post-perovskite CaPtO3 by HSE06 -> calculated least direct gap 3.27 eV, density 8.29 g/cm³, energy above competing phases 12 meV/atom
NaAlTe3 (space group Pnma), temperature: 300 by Boltzmann equation in PET-MAD, on a structure that the potential relaxed and DFT didn't -> share of the lattice thermal conductivity that is tunnelling between modes at 300 K by the Boltzmann equation in a learned potential 12.34 %, share of the heat-carrying phonons' scattering that is by four-phonon collisions at 300 K by the Boltzmann equation in a learned potential 17.4 %, free path beyond which half of the heat is carried at 300 K by the Boltzmann equation in a learned potential 14.3 nm, lattice thermal conductivity along a at 300 K by the Boltzmann equation in a learned potential 1.08 W/(m K), lattice thermal conductivity along b at 300 K by the Boltzmann equation in a learned potential 0.83 W/(m K), lattice thermal conductivity along c at 300 K by the Boltzmann equation in a learned potential 0.60 W/(m K)
BeTa2SiO8 (space group I-4m2), temperature: 300 by HSE06 -> lattice thermal conductivity along c at 300 K by the Boltzmann equation in HSE06 13.68 W/(m K)
rhenium sulfide selenide (space group P-1) by vdW-DF-cx -> volume 19.5 Å³ per atom